formula, case, theory, remark, net Rh growth per cycle (100 °C) [atoms/nm²]
"thermally driven ALD of Rh on Rh(111) with (1,5-cyclooctadiene)(2,4-pentanedionato)rhodium followed by H2O", "doses: 10 Pa for 2 s then 100 Pa for 10 s, with 5 s purges, acac: acetylacetonate, cod: 1,5-cyclooctadiene", a mean-field microkinetic model on r2SCAN+rVV10//rev-vdW-DF2 (worse than guessing on published processes), "this model missed its lab check; the model has no sink for the precursor's carbon, so any that stays limits growth; the slab's lower magnetic state isn't used; no growth of Rh, with solid C favoured; that may be false, as this functional puts deposition too far uphill; not yet steady", 0.00